Computed values

- amorphous InGaZnO4 of low density (4.75 g/cm³), 13 O atoms (those within 4 Å of the defect) at an O vacancy (charge +2; the missing O was bonded to 3 In and 1 Ga; nearest metals In at 2.0 Å, In at 2.2 Å, Ga at 2.4 Å, In at 2.8 Å and Zn at 3.6 Å): DFT (r2SCAN) (remark: not checked against measurements; a learned potential made the glass; includes a lasting rearrangement of the glass; without the cell's charged background, about 0.2 eV higher per unit of positive charge) mean initial-state chemical shift in O 1s binding energy with respect to the same sites in the defect-free host 0.24 eV
- Si-O bond breaking by HF2⁻ in the water-solvated Si(CH3)(OH)2-OSiH3 cluster model of a low-permittivity organosilicate, 1 explicit waters beyond the reactants, c(etchant) = 1 mol/L, associative: ωB97M-V/SMD//B3LYP-D4 (remark: this method missed its lab check; with so few waters the barrier may be far off) electronic part (gas phase) of the Gibbs activation barrier at 25 °C -83.5 kJ mol⁻¹, implicit-solvent correction to the activation free energy at 25 °C 77.6 kJ mol⁻¹, contribution of the zero-point energy change to the free energy of activation at 25 °C 11.0 kJ mol⁻¹, finite-temperature enthalpy correction to the Gibbs free energy barrier (without ZPVE) at 25 °C -1.2 kJ mol⁻¹, entropic barrier −TΔS‡ at 25 °C 48.7 kJ mol⁻¹
- clean GaN(10-10) with adsorbed H2O2, coverage 1.01 × 10¹⁴ cm⁻², molecular state: r2SCAN+rVV10 (remark: at best metastable, as a reacted form is lower in r2SCAN+rVV10) Q_Bader(adsorbate), net -0.04 e, change in vacuum level on adsorption -0.21 eV
- a-Ga-Zn-O (cation ratio Ga:Zn = 1:1), Ga atom (neighbours O at 1.85, 1.89 and 1.93 Å; H at 2.03 Å; nearest metal Zn at 2.95 Å; 1.92 Å from the defect) with the most spin in its sphere at an O vacancy holding one H (charge 0; as H on metal; the missing O was bonded to 3 Ga; nearest metals Ga at 1.9 Å, Ga at 2.0 Å, Ga at 2.4 Å, Zn at 2.9 Å and Zn at 3.4 Å): DFT (r2SCAN) (remark: not checked against measurements; a learned potential made the glass; it may ionize in a larger cell; this method's Ga and In couplings were 30 to 70% too small in two measured radicals; the isotropic part lacks core polarization; this form is never the stable one in HSE06) isotropic average Tr(A)/3 of the ⁶⁹Ga hyperfine tensor 3160 MHz, principal value of A(⁶⁹Ga) with the smallest magnitude 3106 MHz, ⁶⁹Ga hyperfine principal value (intermediate in magnitude) 3107 MHz, ⁶⁹Ga hyperfine coupling Azz (largest-magnitude principal value) 3265 MHz
- a-Ga-Zn-O (cation ratio Ga:Zn = 2:1), O atom (of a hydroxyl; neighbours Ga at 1.93 Å (which has 5 O), Zn at 2.08 Å (5 O), Zn at 2.16 Å (5 O); H at 0.973 Å; 0.97 Å from the defect) at interstitial H (charge +1; as a hydroxyl; nearest metals Zn at 2.4 Å, Ga at 2.4 Å, Ga at 2.5 Å, Zn at 2.6 Å and Ga at 2.7 Å): LAK with a full core hole on r2SCAN geometries (remark: such values missed their lab check; a learned potential made the glass) O K-edge XAS onset shift vs. the same atom in the defect-free structure 2.23 eV, shift of the intensity-weighted mean energy of the O K-edge absorption vs. the same atom with the defect absent 0.69 eV
- amorphous indium gallium zinc oxide with an atomic ratio of In:Ga:Zn = 1:3:2, Ga atom (bonded to 4 O; 2.82 Å from the defect) at interstitial H (charge +1; as a hydroxyl; nearest metals Zn at 2.4 Å, In at 2.5 Å, Zn at 2.6 Å, Ga at 2.8 Å and Zn at 3.5 Å): HSE06 on r2SCAN geometries (remark: such values missed their lab check; a learned potential made the glass) ⁷¹Ga quadrupole coupling C_Q (eQV_zz/h) 15.1 MHz
- Ga2O3 with an amorphous structure, Ga atom (with a share of the trapped electrons; neighbours O at 1.87, 1.91, 1.96 and 1.99 Å; nearest metal Ga at 2.64 Å; 1.67 Å from the defect) at an O vacancy (charge 0; the missing O was bonded to 3 Ga; nearest metals Ga at 1.7 Å, Ga at 1.7 Å, Ga at 2.1 Å, Ga at 3.1 Å and Ga at 3.2 Å): LAK ΔSCF on r2SCAN geometries (remark: not checked against measurements; a learned potential made the glass) ΔBE(Ga 2p) relative to the Ga mean in the defect-free film -0.91 eV
- a-In-Zn-O (cation ratio In:Zn = 2:1), O atom (neighbours In at 2.07 Å (which has 4 O), In at 2.15 Å (6 O), In at 2.24 Å (6 O), In at 2.30 Å (6 O)), pristine structure from quench run 3: LAK ΔSCF on r2SCAN geometries (remark: not checked against measurements; a learned potential made the glass) ΔBE(O 1s) relative to the O mean in the defect-free film 0.29 eV
- 3C-SiC in F-43m, Pd migration by the interstitial mechanism, path: the lowest for long-range travel, charge +1: hybrid DFT (HSE06) (remark: not checked against measurements) ΔP_min, lowest principal value of the transition-state elastic dipole tensor less the orientational average of the ground-state one (P > 0 for expansion) -8.9 eV, second-largest eigenvalue of the migration dipole tensor P_sad − ⟨Pgs⟩, ground state averaged over its orientations, positive sign for dilation -4.1 eV, highest principal value of the activation elastic dipole tensor (saddle point minus orientation-averaged ground state, positive for expansion) 15.9 eV
- 2-atom Nb cluster supported on α-cristobalite SiO2(101) with a single-silanol density of 4.9 nm⁻², no reaction with the surface: r2SCAN+rVV10 (remark: this method missed its lab check; rests on an intact structure that is metastable against reacting with the surface) total energy difference, heaped or upright configuration minus flat-lying configuration 0.21 eV
- homogeneous gas-phase protolytic reaction between Sc(OH)Cl2 and H2O producing Sc(OH)2Cl and HCl: PW6B95-D3(BJ)//ωB97X-D3(BJ) (remark: the same calculation in ωB97M-V missed its lab check on transition metals' reaction enthalpies) enthalpy change from reactants to products at 298 K 36.7 kJ mol⁻¹
- niobium carbide in Fm-3m, Ir in an interstitial position (Ir_i): RPBE on r2SCAN geometries (remark: not checked against measurements; the ideal crystal is unstable in this method; it pushes an atom of C off its site) solution energy of Ir relative to bulk Ir 7.63 eV
- adsorbate-free Pd(111) surface, ordered monolayer of the thiol C4H10S (R-SH → RS* + ½ H2, R = butyl), grafting density 4.36 molecules/nm², 2 per simulation cell: r2SCAN+rVV10 on rev-vdW-DF2 geometries (remark: not checked against measurements; r2SCAN+rVV10's magnetism here may be an artefact) reaction energy per molecule relative to the uncoated surface and gas-phase molecules (negative = favorable) -2.00 eV, φ (uncoated substrate) 5.34 eV
- reaction Al(acac)* → Al* + acac* on Al-terminated Ni2Al3(10-11), acac: acetylacetonate: RPBE//rev-vdW-DF2 forward barrier Ea,fwd, referenced to the adsorbed reactant 0.87 eV
- gas-phase reaction MoCl5 + Si(OH)(NH2)3 → Mo(OSi(NH2)3)Cl4 + HCl, second reactant: a molecular model of a silanol on nitride; surface modeled: silicon nitride: PW6B95-D3(BJ)//ωB97X-D3(BJ) (remark: not checked against measurements; another of the model's groups binds in the highest saddle, which may lie too low) enthalpic barrier at 298 K from infinitely separated reactants along the doublet reaction path -34.7 kJ mol⁻¹
- amorphous In-Ga oxide (In:Ga = 1:5), O atom (bonded to 1 In and 3 Ga; 3.63 Å from the defect) at interstitial H (charge -1; as a hydroxyl; nearest metals Ga at 2.3 Å, Ga at 2.6 Å, In at 2.7 Å, Ga at 2.8 Å and Ga at 3.1 Å): DFT (r2SCAN) (remark: not checked against measurements; a learned potential made the glass; metals trap two of the electrons, and in HSE06 such forms are almost never as stable as charge +1; without the cell's charged background, about 0.2 eV higher per unit of positive charge; with the core hole its sign may differ) initial-state ΔBE(O 1s) vs. the O mean in the defect-free film 0.82 eV, O 1s binding energy shift in the initial-state approximation, relative to the same atom without the defect 0.01 eV